Calculated properties

- Br6 In1 Sr2 Tl1 (R3): vdW-DF-cx hole effective mass m<sub>h</sub>* harmonically averaged over directions 6.088 m_e
- Al2AsSb (R3m): vdW-DF2 hole effective mass m<sub>h</sub>* harmonically averaged over directions 0.209 m_e
- Ba1 Cu1 Sc1 Se3 (Cmcm): vdW-DF2 hole effective mass m<sub>h</sub>* harmonically averaged over directions 0.438 m_e
- YScCu2O2Te2 (P4mm): r2SCAN (remark: doubtful) hole effective mass m<sub>h</sub>* harmonically averaged over directions 0.473 m_e
- Be2 Cd2 S1 Te3 (Pmm2): EV93 hole effective mass m<sub>h</sub>* harmonically averaged over directions 0.351 m_e
- F6 Pb1 Ti1 (Fm-3m): LDA hole effective mass m<sub>h</sub>* harmonically averaged over directions 0.643 m_e, Voigt–Reuss–Hill shear modulus 20.10 GPa, VRH Young's modulus 54.61 GPa, C<sub>11</sub> 162.1 GPa, C<sub>12</sub> 15.53 GPa
- Mg4 Te5 Zn1 (I-4m2): mBJ hole effective mass m<sub>h</sub>* harmonically averaged over directions 0.565 m_e
- S6 Te2 Zr1 (C2/m): r²SCAN+D3(BJ) (remark: doubtful) hole effective mass m<sub>h</sub>* harmonically averaged over directions 0.383 m_e
- Mg2PbSiAs4 (I-4): BEEF-vdW hole effective mass m<sub>h</sub>* harmonically averaged over directions 0.136 m_e, Voigt–Reuss–Hill shear modulus 22.54 GPa, VRH Young's modulus 58.28 GPa, C<sub>11</sub> 68.38 GPa, C<sub>12</sub> 36.43 GPa
- Ge3 Se8 Sn1 (P-4): MVS hole effective mass m<sub>h</sub>* harmonically averaged over directions 0.533 m_e
- NaLuRuH6 (F-43m): mBEEF (remark: doubtful) hole effective mass m<sub>h</sub>* harmonically averaged over directions 8.801 m_e
- Rb2YScS4 (P-3m1): optB86b-vdW hole effective mass m<sub>h</sub>* harmonically averaged over directions 0.646 m_e
- Cu1 Ga1 Hg2 Te4 (I-42m): HSE06 hole effective mass m<sub>h</sub>* harmonically averaged over directions 0.109 m_e
- Ca6 O2 Se3 (C2/m): r2SCAN (remark: doubtful: the gap is so narrow that the bands may be inverted) hole effective mass m<sub>h</sub>* harmonically averaged over directions 0.800 m_e
- Al1 Au1 S2 (R-3m): r²SCAN+rVV10 hole effective mass m<sub>h</sub>* harmonically averaged over directions 0.616 m_e
- Cs2 Cu2 S1 Se1 (Amm2): TASK (remark: doubtful) hole effective mass m<sub>h</sub>* harmonically averaged over directions 0.691 m_e
- Cd1 S1 Se2 Te1 Zn3 (Cm): optB88-vdW hole effective mass m<sub>h</sub>* harmonically averaged over directions 0.227 m_e
- Cd1 Cs2 Se2 (Ibam): SCAN+rVV10 (remark: doubtful) hole effective mass m<sub>h</sub>* harmonically averaged over directions 1.530 m_e
- Br2 Cu1 H4 O2 (C2/m): AM05+U+SOC (remark: not the ground state; doubtful) hole effective mass m<sub>h</sub>* harmonically averaged over directions 1.569 m_e
- In1 N7 Sc6 (R-3): r2SCAN hole effective mass m<sub>h</sub>* harmonically averaged over directions 0.457 m_e
- vacancy-ordered double perovskite Cs2ZrBr6 (Fm-3m): rVV10 (remark: doubtful) hole effective mass m<sub>h</sub>* harmonically averaged over directions 1.142 m_e
- Sc3InAl2N6 (P3m1): BLYP hole effective mass m<sub>h</sub>* harmonically averaged over directions 0.650 m_e
- N1 O5 V1 (P4/nmm): r²SCAN+D3(BJ) hole effective mass m<sub>h</sub>* harmonically averaged over directions 2.061 m_e
- Al4 As1 P2 Sb1 (Pmm2): PBEsol hole effective mass m<sub>h</sub>* harmonically averaged over directions 0.360 m_e, Voigt–Reuss–Hill shear modulus 38.90 GPa, VRH Young's modulus 99.10 GPa, ν (Hill average) 0.274, Vickers hardness H<sub>V</sub> from an empirical formula 5.874 GPa